Computed values

crystal & symmetry & functional & result \\
\hline
Li2CdSnS4 & I-42m & r2SCAN & lattice constant a 5.663 Å; lattice constant c 11.32 Å; density 3.415 g/cm³; mean distance to the nearest neighbour 2.430 Å; shortest distance from Li to its first shell of neighbours 2.425 Å; longest distance from Li to its first shell of neighbours 2.425 Å \\
ordered GaP0.8Sb0.2 & No. 160 & r2SCAN & lattice constant a 3.948 Å; lattice constant c 48.52 Å; density 4.519 g/cm³; mean distance to the nearest neighbour 2.381 Å \\